| Crystal | System | Method | Maximum H–B–P valence angle [deg] |
|---|---|---|---|
| gaseous BH3(PH3)⁺ | doublet, cation of: trihydrido(phosphine)boron | ωB97X-D3(BJ) | 123 |